Calculated properties

[r2SCAN] an extra Zn atom in amorphous ZrO2, charge 0, mean over cells' lowest sites (remark: this method missed its lab check; a learned potential made the glass; charge or spin leaves the guest in some cells): minimum interatomic distance to Zn = 2.12 Å
[PBEsol] cubic Mo (Im-3m, cubic), Zn_Mo at the 1/2⟨111⟩ edge dislocation, b = 1/2⟨111⟩, ξ ∥ ⟨112⟩, (110) glide plane, defect repeated periodically every 7.7 Å along the line: nearest-neighbor distance of Zn at the dislocation core = 2.48 Å, Löwdin atomic charge of Zn at the dislocation core = 1.06 e, distance of the lowest-energy site from the dislocation core centre = 0.7 Å, excess Voronoi volume of its most stable site in the clean dislocation core = -3.3 %
[r2SCAN] Si (Fd-3m), interstitial Zn at the Frank partial of interstitial type, Burgers vector 1/3⟨111⟩, line along ⟨110⟩, fault plane (111), core structure: 5/7 ring, with every atom fourfold, one defect per 15.4 Å of line: dNN(Zn), bulk, q = +1 = 2.46 Å, net charge on the zinc atom from Löwdin population analysis, for the bulk defect with total charge +1 = 1.24 e, Hirshfeld magnetic moment of Zn in the bulk in charge state +1 = 0.15 μ_B
[r2SCAN] an extra Zn atom in amorphous LaAlO3, charge +1, mean over cells' lowest sites (remark: this method missed its lab check; a learned potential made the glass): minimum interatomic distance to Zn = 1.91 Å